crystal & symmetry & case & theory & remark & result \\
\hline
PrAlH6(11-20) surface & R-3m & 9.4 Å thick film & DFT-PBEsol & doubtful: the gap is so narrow that the bands may be crossed or inverted & computed band gap 0.03 eV \\
CrGeO4 & I41md & (110) surface, 8.8 Å film & r2SCAN+rVV10 & - & work function 7.08 eV \\
NbMo3Al4 & I4mm & - & DFT-HSE06 & - & longitudinal speed of sound in a polycrystal 6.763 km/s; transverse speed of sound in a polycrystal 3.799 km/s; elastic Debye temperature 503.6 K \\
CsRbY2Se4 & P-6m2 & (11-20) surface, 6.3 Å film & mBEEF & - & computed band gap 2.07 eV \\